Computed values

With PBE0-D3(BJ), we obtain for gaseous [Lu(NEtMe)3]2 a shortest Lu-N bond in the coordination sphere of the central atom of 2.110 Å, a max. Lu-N bond length (central atom to ligand) of 2.338 Å, an intrinsic atomic orbital (IAO) charge of the central Lu atom of 1.10 e, a Q$_{Bader}$ of the central Lu of 2.06 e and an internuclear distance between the central atoms of 3.376 Å.